Simulation summary

VNbC₂ [P6̄m2, no. 187]
functional: AM05
DOS near EF (about ±0.2 eV): 0.888 states/eV per atom
Fermi velocity averaged over the Fermi surface: 2.734 10⁵ m/s
spin polarization P close to the Fermi level: -0.06 %
maximum atom-resolved spin moment: 0.391 Bohr magnetons